{"formula": "amorphous In-Ga-Zn oxide (In:Ga:Zn = 10:1:1)", "case": "H atom (of a hydroxyl; nearest O at 0.992 and 1.71 Å; its O has Ga at 1.94 Å (which has 5 O), In at 2.31 Å (4 O), In at 2.52 Å (6 O)) at interstitial H (charge -1; as a hydroxyl; nearest metals Ga at 2.5 Å, In at 2.7 Å, In at 2.9 Å, In at 2.9 Å and In at 2.9 Å)", "xc": "r2SCAN meta-GGA", "remark": "such values missed their lab check, which had only other elements; a learned potential made the glass; metals trap two of the electrons, and in HSE06 such forms are almost never as stable as charge +1", "quadrupole coupling C_Q of ²H [MHz]": 0.211, "field-gradient asymmetry η": 0.06}
{"formula": "substrate-free 1L-InSe with one adsorbed Ag atom", "xc": "rev-vdW-DF2", "remark": "a carrier spreads over the cell; not checked against measurements", "binding energy of the free neutral atom to the sheet (positive if bound) [eV]": 1.02}
{"formula": "tantalum(III) nitride", "sg": "P-6m2", "case": "Ga at an interstitial site", "xc": "PBEsol on r2SCAN geometries", "remark": "not checked against measurements; it pushes an atom of N off its site", "solution energy (against bulk Ga) [eV]": 10.41}
{"formula": "antiparallel bilayer of GaSe-type AlSe on GaSe sliding from AbbA BaaB to AbbA CbbC stacking", "case": "sites lettered from the bottom, anions in capitals, strained to a common lattice", "xc": "DFT-LDA", "remark": "not checked against measurements", "peak interlayer shear stress (out of AbbA BaaB stacking) [MPa]": 258}
{"formula": "reaction NiCp2* → Ni(Cp)* + (Cp)* on Ni/Si-terminated NiSi(111) precovered with 7.8 Ni per nm²", "case": "1.54 nm² cell", "xc": "optB88-vdW//rev-vdW-DF2", "remark": "the same calculation in rev-vdW-DF2 missed its lab check on clean surfaces' barriers; it binds differently on the clean surface; the clean surface's value is doubtful", "energy of the transition state less that on the clean surface, both relative to the gas [eV]": -2.65}
{"formula": "a shorted capacitor of polar (Pca21) Hf0.5Zr0.5O2 (001) between Mo(110) electrodes", "case": "8 cation planes thick, ordered alloy, bcc Mo strained to fit the film, abrupt single-domain model, polarization counted from cubic fluorite, with Mg in place of all the outermost cations and 1 O removed for each outermost cation at its top interface, polarized away from the top interface", "xc": "PBEsol on r2SCAN+rVV10 geometries", "remark": "the same calculation in HSE06 missed its lab check; the film became distorted at an interface", "electron barrier (interface that the polarization points away from) [eV]": 2.24, "electron barrier (interface that the polarization points toward) [eV]": 1.15, "hole barrier (interface that the polarization points away from) [eV]": 1.81, "hole barrier (interface that the polarization points toward) [eV]": 2.90}
{"formula": "hydroxylated α-cristobalite SiO2(101) (single silanols, 4.9 OH/nm²)", "case": "band of the Si-O stretch of O bonded to Hf and Si (mixed with the Hf-O stretch of O bonded to Hf and Si; one mode per cell) at the reacting site before the step Hf-O-H* + ZnEt2 → Hf-O-ZnEt* + C2H6 (earlier: HfCl4 binds at O-H and loses Cl as HCl, then H2O replaces the grafted group's Cl with OH, releasing HCl (three times)), 1.6 nm² cell", "xc": "r2SCAN+rVV10", "remark": "such values missed their lab check in r2SCAN+rVV10", "harmonic wavenumber [cm-1]": 1052, "harmonic wavenumber with D in place of H [cm-1]": 1046}
{"formula": "ZrSiO4 in non-crystalline form", "case": "reaction Si-O + NH3 → Si-NH2 + H-O of one molecule with one Si-O bond, at one 1.68 Å bond picked as typical, with the attacked Si bonded to 4 O, and the leaving O to 2 Si and 1 Zr at angles of 87° and 123° to the bond, with the molecule beside it, before it reacts", "xc": "r2SCAN+rVV10", "remark": "a learned potential made the glass; other bonds change too", "Bader charge of the attacked Si [e]": 3.23, "Bader charge of the leaving O [e]": -1.64, "Bader charge of the molecule's N [e]": -1.29, "Bader charge of the transferred H [e]": 0.47}
{"formula": "solid Ta(C5H15N2Si)2Cl3 (C5H15N2Si has SMILES CN(C)[N-][Si](C)(C)C)", "case": "molecular crystal, space group P21/c, 8 formula units per primitive cell", "xc": "PBE0-D4//rev-vdW-DF2", "remark": "the same calculation in rev-vdW-DF2 missed its lab check on differences between like compounds", "static sublimation energy (no vibrations) [kJ/mol]": 120.1, "sublimation enthalpy at 298 K (estimated as the static energy minus 2RT) [kJ/mol]": 115.2, "D4 dispersion part of the static sublimation energy [kJ/mol]": 120.5}
{"formula": "Pca2₁ ZrO2 with La on 12.5% and W on 6.25% of the cation sites", "case": "stress-free, one quasi-random Zr26La4W2O64 cell", "xc": "r2SCAN+rVV10", "volume per cation site [Å³]": 35.45, "mean polar displacement of the anions from their fluorite sites [Å]": 0.255}
{"formula": "indium zinc oxide (amorphous, 1 In per 3 Zn)", "case": "O atom (bonded to 1 In and 3 Zn; 3.52 Å from the defect) at an O vacancy with one H 2.1 Å away (charge -1; as H on metal; the missing O was bonded to 2 In and 2 Zn; the metals nearest to the vacant site are Zn at 1.7 Å, In at 2.0 Å, Zn at 2.3 Å, In at 2.6 Å and Zn at 2.6 Å)", "xc": "LAK on r2SCAN geometries", "remark": "such values missed their lab check; a learned potential made the glass; it may ionize in a larger cell; metals trap two of the electrons, and in HSE06 such forms are almost never as stable as charge +1", "quadrupole coupling C_Q of ¹⁷O [MHz]": -2.58}
{"formula": "amorphous oxide with a metal composition of In:Ga:Zn = 2:3:1", "case": "In atom (bonded to 6 O; 2.03 Å from the defect) at an O vacancy with one H 6.0 Å away (charge -1; as H on metal; the missing O was bonded to 1 In and 2 Ga; the metals nearest to the vacant site are In at 2.0 Å, Zn at 2.3 Å, Ga at 2.5 Å, Ga at 3.0 Å and In at 3.1 Å)", "xc": "HSE06 on r2SCAN geometries", "remark": "such values missed their lab check, which had only other elements; a learned potential made the glass; it may ionize in a larger cell; metals trap two of the electrons, and in HSE06 such forms are almost never as stable as charge +1", "quadrupole coupling C_Q of ¹¹⁵In [MHz]": -226}